Simulation summary

With LAK, we obtain for Ba3Zr2PbO9 [P-3m1, trigonal] ((0001)-plane biaxial strain: -0.75%) a calculated E_gap of 3.48 eV. Calculations on KInO2 [Pna21, orthorhombic] with DFT-PBEsol (remark: without LO-TO splitting) yield an ω_max(Γ) of 629 cm^-1. With LDA+U, we obtain for NiC2N2Se2 [C2/m, monoclinic] a cell volume per atom of 16.3 Å³/atom. With PBEsol+U, we obtain for LaCoPoO6 [P312, trigonal] (biaxially strained by +4.5% in the (0001) plane, cell otherwise fixed) a calculated lowest direct band-gap energy E_dir of 1.305 eV.